DFT results

HISS + transition-state theory with a kT/h prefactor run on C dangling bond back-bonded to three Si atoms near the interface of SiO2 on the polar (0001) and (000-1) faces of 4H-SiC, 0.8 Å into the 4H-SiC from interface 2, the C face, (000-1), of 4H-SiC against SiO2, total charge 0, reaction: C-F + H2O → C-OH + HF (remark: one path at one site in one model; the reactants have a lower arrangement; not checked against measurements) finished: log10 of the zero-point-corrected forward rate per second (at 125 °C) = -34.5, log10 of the zero-point-corrected forward rate per second (at 400 °C) = -14.9